Compound & System & Method & Remark & Thermodynamic charge-state transition energy (+2/+1) from the valence band top of ZnO [eV] \\
\hline
O vacancy with added NH near the interface of amorphous Al2O3 on ZnO(11-20) & in the amorphous Al$_2$O$_3$, 0.5 Å away from interface 1 & TASK & one site in one model; a metastable level in HSE06; the glass itself may hold the carrier; the passivant doesn't stay bonded at the defect; its depth differs with its charge; the same calculation in HSE06 missed its lab check & 0.52 \\